First-principles data

InAlGa2P2Bi2 (Amm2) by r2SCAN+D4 (remark: doubtful: it includes the strain energy of another functional's geometry) -> E_mix (ref. InGa3P2Bi2 and InAl3P2Bi2, both Amm2) 2.638 meV per atom